First-principles data

MgCuIn2 (space group Cmcm) by r2SCAN => formation energy -0.09 eV/atom
TiNiPtAl (space group F-43m) by r2SCAN => states at Fermi level with spin-orbit coupling 0.78 per eV per atom, cohesive energy with spin-orbit coupling 5.32 eV/atom
DyMg2Cu9 (space group P63/mmc) by r2SCAN => mean Bader basin volume (Dy) 16.2 Å³, mean Bader basin volume (Mg) 6.3 Å³, mean Bader basin volume (Cu) 15.7 Å³
Sc3Au (space group Pnma) by r2SCAN => permittivity at 633 nm (ε1) -2.7, permittivity at 633 nm (ε2) 17
Cs2CdZn2O4 (space group C2/m) by r2SCAN => nearest neighbours (Zn–O) 1.94 Å, nearest neighbours (Cd–O) 2.30 Å, nearest neighbours (Cs–O) 3.09 Å
BaPd3As2 (space group C2/m) by r2SCAN => states at the Fermi level per eV per atom of its element (Ba 5d) 0.40, states at the Fermi level per eV per atom of its element (Pd 4d) 0.40, states at the Fermi level per eV per atom of its element (As 4s) 0.036, states at the Fermi level per eV per atom of its element (As 4p) 0.55
Y3PdPt2Sn3 (space group P-62m) by r2SCAN => absorption of a small sphere in water (400 to 700 nm) 14 μm²/μm³, absorption of a small sphere in water (700 to 1350 nm) 3.7 μm²/μm³
FeSn2F11 (space group Ibam) by r2SCAN+U => gap slope with pressure 47.3 meV/GPa, theoretical gap slope with log volume -3.86 eV, theoretical least direct gap slope with log volume -3.95 eV, log moment slope with log volume 0.01, hydrostatic bulk modulus 81.7 GPa
Y6Si2AsS3 (space group C2/m) by r2SCAN => unscreened plasma energy of free electrons 3.32 eV, least unscreened plasma energy over polarisations 3.21 eV, lowest plasmon 16.52 eV, sunlight absorbed by an opaque piece 63 %, daylight through a 10 nm film 45 %, width of hyperbolic range 0.00 eV
YbGa2H2 (space group P-3m1) by r2SCAN => formation energy -0.45 eV/atom
Ba2In2Bi2As (space group C2/m) by r2SCAN+rVV10 => plasma frequency 4.38 eV, rms Fermi velocity 9.54 ×10⁵ m/s, resistivity times mean free path 26.2 ×10⁻¹⁶ Ω m², lowest plasma frequency 1.03 eV, highest plasma frequency 5.49 eV, resistivity times mean free path along best axis 16.9 ×10⁻¹⁶ Ω m²
Rh3Zn2Ge (space group Cmmm) by r2SCAN => plasma frequency 4.77 eV, rms Fermi velocity 6.98 ×10⁵ m/s, resistivity times mean free path 17.6 ×10⁻¹⁶ Ω m², lowest plasma frequency 4.58 eV, highest plasma frequency 4.90 eV, resistivity times mean free path along best axis 16.5 ×10⁻¹⁶ Ω m²
Y3Pd2Si4 (space group C2/m) by r2SCAN => mean Bader basin volume (Y) 15.4 Å³, mean Bader basin volume (Pd) 23.8 Å³, mean Bader basin volume (Si) 20.8 Å³
Rb2KDyF6 (space group P21/c) by r2SCAN shifted to the HSE06 gap => refractive index at long wavelengths 1.42, electronic permittivity 2.01, refractive index at 589 nm 1.42, birefringence at long wavelengths 0.002, birefringence at 589 nm 0.002, Abbe number 98
La7NiPt4 (space group Cm) by r2SCAN => states at Fermi level with spin-orbit coupling 0.79 per eV per atom, cohesive energy with spin-orbit coupling 5.22 eV/atom
Er6Co2Ga (space group Immm) by r2SCAN => states at the Fermi level per eV per atom of its element (Er 5d) 0.61, states at the Fermi level per eV per atom of its element (Co 3d) 0.68, states at the Fermi level per eV per atom of its element (Ga 4s) 0.027, states at the Fermi level per eV per atom of its element (Ga 4p) 0.30